According to DFT-r2SCAN, RhBO3 in R-3c (remark: without LO-TO splitting) has a highest Γ-point phonon frequency of 1284 cm-1.